First-principles data

HfZr3Co4Zn2 (space group C2) / PBEsol (remark: doubtful: it relaxed to a cell whose proportions differ from the given one's by over 8%) / formation energy: -0.4 eV/atom
Ce2SO3 (space group Pn-3m) / HSE06 / formation energy: -2.8 eV/atom
RhPdZnGa (space group F-43m) / HSE06 (remark: doubtful: it includes the strain energy of another functional's geometry) / formation energy: -0.8 eV/atom
silicon ditelluride (space group P4_12_12) / SCAN+rVV10 (remark: doubtful: it includes the strain energy of another functional's geometry) / formation energy: 0.0 eV/atom
Ca4Ag2Ga (space group R-3m) / optPBE-vdW (remark: doubtful: it includes the strain energy of another functional's geometry) / formation energy: -0.3 eV/atom
lithium fluorosulfonate (space group C2/m) / rVV10 / formation energy: -1.9 eV/atom
Zr2ZnSi (space group Amm2) / rev-vdW-DF2 (remark: doubtful: it includes the strain energy of another functional's geometry) / formation energy: -0.6 eV/atom
In4AlGaAs4Sb2 (space group C2/m) / r2SCAN / formation energy: -0.1 eV/atom
Ru2IrO6 (space group P-3m1) / BEEF-vdW (remark: doubtful: it includes the strain energy of another functional's geometry) / formation energy: -0.7 eV/atom
Ti3Ru4Zn (space group R-3m) / PET-MAD-S 1.6 (machine-learned potential) / formation energy: -0.7 eV/atom
Sc2TiB6 (space group P6/mmm) / PBEsol / formation energy: -1.0 eV/atom
Ba3SrTa4Ir4 (space group I4mm) / r2SCAN-L (remark: doubtful: it includes the strain energy of another functional's geometry) / formation energy: -0.4 eV/atom
Sb2SeTe2 (space group P2_1/m), 2D sheet, layer number N = 1 / rVV10 / formation energy: -0.1 eV/atom
MoNi2Si3 (space group R3m) / PET-OMat-S (machine-learned potential) / formation energy: -0.2 eV/atom
KAuS3 (space group C2/c) / AM05 (remark: doubtful: it includes the strain energy of another functional's geometry) / formation energy: -0.4 eV/atom
Au2SeCl2 (space group P-1) / PBEsol / formation energy: -0.3 eV/atom
Al4InGaP4As2 (space group Cm) / PBEsol / formation energy: -0.4 eV/atom
In2Ga2Se3S (space group Fmm2) / SCAN+rVV10 (remark: doubtful: it includes the strain energy of another functional's geometry) / formation energy: -0.5 eV/atom
CaPdPtGe2 (space group I-4m2) / optB88-vdW (remark: doubtful: it includes the strain energy of another functional's geometry) / formation energy: -0.7 eV/atom
Fe2MnGeN (space group I4/mcm) / SevenNet-0 (machine-learned potential) / formation energy: -0.2 eV/atom
trigonal Na3InCl6 (space group P-31c) / r2SCAN+D4 / formation energy: -1.9 eV/atom
Al2Se5 (space group C2/m), 2D sheet, layer number N = 1 / PET-OMAD-S+D3(BJ) (machine-learned potential) / formation energy: -0.4 eV/atom
Zr5Se4 (space group I4/m) / HSE06 (remark: doubtful: it includes the strain energy of another functional's geometry) / formation energy: -1.3 eV/atom
BaZrNb2O8 (space group P-3m1) / SCAN (remark: doubtful: it includes the strain energy of another functional's geometry) / formation energy: -3.2 eV/atom